HSE06 hybrid DFT predicts that a Sb substitutional on Ga (SbGa) in indium gallium zinc oxide InGaZnO4 [P2/m] (with its cations ordered, in its lowest form at each charge) (remark: not checked against measurements) has a lowest principal elastic dipole moment at charge 0 (positive sign: defect expands the lattice) of 8.3 eV, a second-largest principal component of the elastic dipole tensor for charge state 0 (positive if the defect expands the lattice) of 14.6 eV and an elastic dipole tensor, max. principal value (q = 0, > 0 for expansion) of 18.0 eV.